Computed values

In-Zn-O in the amorphous phase (In:Zn at. ratio 5:1), Zn atom (neighbours O at 2.01, 2.02, 2.03, 2.11 and 2.35 Å; nearest metal In at 2.84 Å), quenched sample no. 4, free of defects
functional: LAK ΔSCF on r2SCAN geometries
remark: not checked against measurements; a learned potential made the glass
EB(Zn 2p) − ⟨EB(Zn 2p, defect-free film)⟩: 0.32 eV

clean Ag(111) surface after uptake of 3.5 O atoms/nm², A = 0.86 nm² per surface cell
functional: rev-vdW-DF2//r2SCAN+rVV10
remark: r2SCAN+rVV10 missed its lab check on level shifts
electronic work function: 5.84 eV
Φ(modified) − Φ(unmodified): 1.10 eV

Ga-Zn-O in the amorphous phase (Ga:Zn at. ratio 2:1), O atom (bonded to 2 Ga and 1 Zn; 2.82 Å from the defect) at an O vacancy (charge +2; the missing O was bonded to 2 Ga and 1 Zn; nearest metals Zn at 1.7 Å, Ga at 2.2 Å, Ga at 2.6 Å, Ga at 3.1 Å and Zn at 3.1 Å)
functional: LAK on r2SCAN geometries
remark: such values missed their lab check; a learned potential made the glass; includes a lasting rearrangement of the glass
C_Q (e²qQ/h) of ¹⁷O: 5.59 MHz

ZnO (P63mc) with Bi on 6.25% of the Zn sites (2.6×10²¹ cm⁻³), periodic array of neutral dopants, at the undoped r2SCAN lattice, no spin-orbit coupling
functional: TASK on r2SCAN geometries
remark: not checked against measurements
energy of the lowest VBM-derived level in the doped crystal relative to the undoped VBM: -0.577 eV
spectral weight of the lowest sublevel of the split valence band edge: 10 %
dopant-induced energy shift of the second-lowest-lying state split from the valence-band edge: 0.055 eV
VBM spectral weight (second split component from the bottom): 77 %

wurtzite AlN with Fe on 25% of the cation sites, stress-free, one quasi-random Al36Fe12N48 cell
functional: DFT (LDA)
remark: not checked against measurements; an electronic state is unsure
a-axis lattice parameter: 3.098 angstrom
cell length c: 4.966 angstrom

the gas-phase oxidative addition RhH(CO)3 + CH3CH2I → RhH(C2H5)I(CO)3
functional: CCSD(T)//ωB97X-D3(BJ)
remark: the same calculation in ωB97M-V missed its lab check on transition metals' reaction enthalpies
ΔHr(T = 298 K): -68.6 kJ/mol

niobium carbide [Fm-3m], vacancy-assisted Ni migration, substitutional on the Nb site, paired with a Nb vacancy, chemical potentials limited by the elemental phases or spontaneous vacancy formation, competing compounds neglected
functional: optB86b-vdW on r2SCAN geometries
remark: the same calculation in r2SCAN missed its lab check; a lower path may be missing; diffusion in real samples may be far faster
activation energy of diffusion with equilibrium vacancies, Nb-rich: 7.26 eV
activation energy of diffusion with equilibrium vacancies, C-rich: 7.13 eV

amorphous Ga-Zn oxide (Ga:Zn = 1:2), O atom (neighbours Ga at 1.84 Å (which has 4 O), Ga at 1.92 Å (4 O), Zn at 1.97 Å (4 O), Zn at 2.42 Å (5 O)), defect-free, quenched sample 1, 1 eV broadening, energy scale calibrated to ZnO's measured peak
functional: r2SCAN with half a core hole
remark: not checked against measurements; a learned potential made the glass
O K-edge XAS peak cross-section (1st of 2 peaks): 1.43 Mb
X-ray absorption cross-section σ at the 2nd of 2 O K-edge peaks: 0.71 Mb

the aqueous oxidation of the Si-Sb bond of SiH2(OH)-SbH2 (a cluster model of antimony-doped silicon) by H2O2 with HF, 3 further explicit waters, etchant at 1 mol/L, its parts already together, one-step oxidation
functional: r2SCAN-D4/SMD//B3LYP-D4
remark: this method missed its lab check
largest free energy barrier at 25 °C measured from the reactants or any preceding minimum: 57.4 kJ/mol
log10 of the pseudo-first-order Eyring rate constant per bond in s⁻¹ at 25 °C and 1 mol/L preassociated etchant: 2.7

3C-SiC [F-43m], Mo on Si's site, 3C polytype, charge +1, spin 1/2, about D2d symmetry, nucleus: Si with 4 C at 1.88 to 1.89 Å, 6.18 Å from the atom with the most spin, mean of 8 alike
functional: DD-PBE0 on HSE06 geometries
remark: the isotropic part lacks core polarization
isotropic HFCC of ²⁹Si: -1.77 MHz
A_dip(²⁹Si) (A∥ = A_iso + 2A_dip): -0.14 MHz

an O vacancy with added H near the interface of SiO2 on the polar faces of GaN, 1.2 Å into the amorphous SiO2 from interface 1, the Ga face, (0001), of GaN against SiO2
functional: DFT-HSE06
remark: one site in one model; this method missed its lab check
isotropic part of the 69Ga hyperfine tensor at the atom with the largest spin, charge state 0: 3652.5 MHz

outward diffusion of N at the Si/Ti-terminated TiSi(210) surface, axes b < c < a, 1.0 N atoms/nm², from its most stable site up to 2.15 Å deep to that on the surface
functional: r2SCAN+rVV10 + harmonic transition-state theory on rescaled rev-vdW-DF2 geometries and vibrations
remark: not checked against measurements; a lower route may have been missed
log10 k (k in s⁻¹) at 200 °C: 4.9
log10 k (k in s⁻¹) at 300 °C: 6.4
log10 k (k in s⁻¹) at 400 °C: 7.4

beta-gallium oxide [C2/m], Hf substituting for Ga paired with the Ga vacancy (Hf_Ga–V_Ga), 4-fold O-coordinated Ga site (mean distance 1.84 Å) and 4-fold O-coordinated Ga site (mean distance 1.84 Å), total magnetic moment 1 μB for q = -1 and 0 μB for q = -2, metastable configuration for q = -2
functional: DFT-r2SCAN
remark: it has rearranged away from the named sites; one charge is never the lowest (negative U); such values missed their lab check
Franck–Condon shift dFC in charge state -1, from the geometry of charge state -2: 0.70 eV
Huang–Rhys factor S for relaxation in charge state -1 from the geometry of charge state -2: 17
effective harmonic phonon energy of the q = -1 potential energy curve in the -1/-2 configuration coordinate diagram: 30 meV
Franck–Condon shift dFC in charge state -2, from the geometry of charge state -1: 1.20 eV
Huang–Rhys factor S for relaxation in charge state -2 from the geometry of charge state -1: 29
effective harmonic phonon energy of the q = -2 potential energy curve in the -1/-2 configuration coordinate diagram: 36 meV

aqueous conversion of [Ce(C2H4NO2)3(H2O)3] (tricapped trigonal prismatic, doublet, ligand bound by 3 amine N and 3 carboxyl O) to [Ce(C2H4NO2)3(H2O)2] (dodecahedral, doublet, ligand bound by 3 amine N and 3 carboxyl O), balanced by liquid water; ligand, in any protonation state: glycinate
functional: LC-ωPBE-D3(BJ)/SMD//B3LYP-D4 with no outer waters
remark: not checked against measurements
Gibbs energy change under standard-state conditions at 25 °C: -9.1 kJ/mol

β-Si3N4(0001) with surface densities of 6.0 nm⁻² for NH2 and 6.0 nm⁻² for NH, band of the antisymmetric N-H stretch of NH2 bonded to Hf (one mode per cell) at the reacting site before the step N-Hf(NH2)(NEtMe)2* + NH3 → N-Hf(NH2)2(NEtMe)* + HNEtMe (earlier: Hf(NEtMe)4 binds at N-H and loses NEtMe as HNEtMe, then NH3 replaces the grafted group's NEtMe with NH2, releasing HNEtMe), A_cell = 1.5 nm²
functional: DFT-PBEsol
remark: not checked against measurements; rough, from few k-points
IIR per cell (in-plane, x + y): 0.6 km/mol

monoclinic ZrO2 [P21/c], W on Zr's site, charge +1, spin 1/2, about C1 symmetry, nucleus: Zr with 7 O at 2.04 to 2.27 Å, 3.33 Å from the atom with the most spin
functional: r2SCAN on HSE06 geometries
net unpaired spin inside the atomic Voronoi polyhedron: 0.002 electrons

the gas-phase dissociative ionization e⁻ + Hf(NMe2)3(NEtMe) → Hf(NMe2)2(NEtMe) + NMe2⁺ (rearranged) + 2 e⁻
functional: B2GP-PLYP-D3(BJ)//ωB97X-D3(BJ)
remark: not checked against measurements
Eth (thermochemical, 0 K): 9.95 eV

surface reaction Al(CH3)2Cl* + ZrBr4* → Al(CH3)2BrCl* + ZrBr3* on Al-terminated D0_23-ZrAl3(110)
functional: r2SCAN+rVV10//rev-vdW-DF2
remark: the same calculation in rev-vdW-DF2 missed its lab check; the saddle is only one stage's, and another may be higher; a much lower path may exist; DFT didn't follow the whole path
Ea relative to separately adsorbed reactants: 1.95 eV

S-site Si in free-standing 1T-PtS2 single layer
functional: r2SCAN+rVV10
remark: the same atoms are lower as another defect; not checked against measurements
formation energy when neutral (from diamond-structure Si and α-S): 1.45 eV

polar orthorhombic (Pca21) HfO2 with La on 6.25% of the cation sites and compensating vacancies on 1.56% of the O sites, coherent with the (111) plane of the polar phase at +3% biaxial strain, in its own most stable orientation, one SQS supercell (Hf30La2O63)
functional: DFT (LDA)
remark: not checked against measurements
relative energy with respect to the ferroelectric Pca2_1 film: 0.0 meV per formula unit

bare Si(001)-(2×1) surface, biaxial strain +3.0%, reaction Ge (second layer) + Si (top layer) → Ge (top layer) + Si (second layer) (direct exchange between the top two layers; the two bonded atoms swap places directly, with no adatom or vacancy to help), lateral cell area of 2.51 nm²
functional: RPBE//r2SCAN+rVV10
remark: not checked against measurements; a bare dimer is flat rather than buckled in some state; a higher saddle may lie on the way; a structure isn't fully relaxed; on this stretched face a flat dimer may be lower; other bonds change too
backward barrier, largest climb from a minimum to a saddle: 1.84 eV

In-Zn-O in the amorphous phase (In:Zn at. ratio 2:1), In atom (bonded to 6 O at 2.12 to 2.42 Å), quenched sample no. 8, free of defects
functional: LAK on r2SCAN geometries
remark: such values missed their lab check, which had only other elements; a learned potential made the glass
¹¹⁵In quadrupolar coupling constant C_Q: 109 MHz

rutile germanium dioxide, Zn substituting for Ge (Zn_Ge), charge +1, spin 3/2, about C2h symmetry, nucleus: O with 3 Ge at 1.89 to 1.90 Å, 2.62 Å from the atom with the most spin, mean of 4 alike
functional: DD-PBE0 on HSE06 geometries
¹⁷O A_iso: -1.34 MHz
uniaxial hyperfine constant b of the oxygen-17 nucleus (A∥ = a + 2b): -1.97 MHz
nuclear quadrupole coupling constant of ¹⁷O: 7.65 MHz
net unpaired spin inside the atomic Voronoi polyhedron: 0.032 electrons

gas-phase ligand exchange MoO2(acac)2 + BCl3 → MoO2(acac)Cl + BCl2OC(CH3)(CHC(CH3)(O)), acac: acetylacetonate
functional: transition-state theory with Eckart tunneling on PW6B95-D3(BJ)//ωB97X-D3(BJ)
remark: not checked against measurements; part of the path wasn't followed, so the barrier may be higher
log10 k at 100 °C (high-pressure limit, k in cm³ molecule⁻¹ s⁻¹): -19.5
log10 k at 200 °C (high-pressure limit, k in cm³ molecule⁻¹ s⁻¹): -18.7
log10 k at 300 °C (high-pressure limit, k in cm³ molecule⁻¹ s⁻¹): -18.1
log10 k at 400 °C (high-pressure limit, k in cm³ molecule⁻¹ s⁻¹): -17.7

α-alumina [R-3c], Hf substituting for Al paired with Si substituting for Al (Hf_Al–Si_Al), charge +1, spin 1/2, about C3 symmetry, nucleus: Si with 3 O at 1.68 Å, part of the defect and with the most spin
functional: DFT-HSE06
remark: this charge is never the stable one; the isotropic part lacks core polarization
isotropic HFCC of ²⁹Si: -1336 MHz
A_dip(²⁹Si) (A∥ = A_iso + 2A_dip): -48.6 MHz

dissociation of adsorbed NbCl5 into adsorbed NbCl4 and Cl on the Nb-covered, Si-terminated NbSi2(10-12) surface (16.9 Nb nm⁻²), lateral cell area: 1.53 nm²
functional: r2SCAN+rVV10//rev-vdW-DF2
remark: the same calculation in rev-vdW-DF2 missed its lab check on clean surfaces' barriers; the surface itself rearranges; counts from the reactant's rearranged layer; the top may be too high, as its layer is in a higher form than the reactant's; the layer is metastable; only an estimate, as no saddle converged; the top lies below the separated reactants or products
apparent activation barrier, referenced to the gas-phase reactant: -7.32 eV

gas-phase reaction InH2(CF3) → InH + CHF3
functional: transition-state theory on CCSD(T)//PBE0-D3(BJ)
remark: not checked against measurements
log10 k∞ (s⁻¹) at 400 °C: -2.6

bare α-quartz SiO2(0001), closed by siloxane bridges, C atom (bonded to 3 H and Al; one of 2 alike) of intact adsorbed AlMe2(OiPr), coverage 0.70 per nm²
functional: r2SCAN+rVV10
shortest C–H bond: 1.09 angstrom
largest bonded C–H distance: 1.10 angstrom
d(C–Al): 1.95 angstrom
vertical offset Δz from the highest non-H atom of the pre-adsorption surface: 2.7 angstrom

Ni(CO)4(a) → Ni(CO)3(a) + CO(a) on Si-terminated NiSi2(111) with 2.6 adsorbed N(CH3)2 per nm², lateral cell area: 1.15 nm²
functional: r2SCAN+rVV10//rev-vdW-DF2
remark: the same calculation in rev-vdW-DF2 missed its lab check on clean surfaces' barriers; an adsorbed state may be short-lived
activation energy (Ea) relative to the adsorbed reactant state: 0.90 eV

sinoite (disilicon dinitride oxide), Mn substituting for Si (Mn_Si), charge -2, spin 5/2, about C1 symmetry, nucleus: N with 2 Si at 1.64 Å and 1 Mn at 2.02 Å, 2.02 Å from the atom with the most spin
functional: r2SCAN on HSE06 geometries
CQ(¹⁴N): 1.19 MHz
net unpaired spin inside the atomic Voronoi polyhedron: 0.082 electrons

(100) facet of LiF, ligand transfer F* + SiCl3(CH3) → Cl* + SiFCl2(CH3), which hands Cl to a top Li atom (originally bonded to 5 F), A = 1.18 nm² per surface cell
functional: r2SCAN+rVV10
remark: the product has a lower form
reaction ZPE change, ΔZPE_rxn (separated products minus separated reactants): 0.04 eV

a-InGaZnO (In:Ga:Zn = 1:4:1), O atom (bonded to 3 Ga; 3.34 Å from the defect) at interstitial H (charge -1; as H on metal; nearest metals Ga at 1.7 Å, Zn at 1.9 Å, Ga at 2.5 Å, Ga at 2.6 Å and Ga at 3.2 Å)
functional: LAK on r2SCAN geometries
remark: such values missed their lab check; a learned potential made the glass; usually not the lowest form at this charge
C_Q (e²qQ/h) of ¹⁷O: 6.15 MHz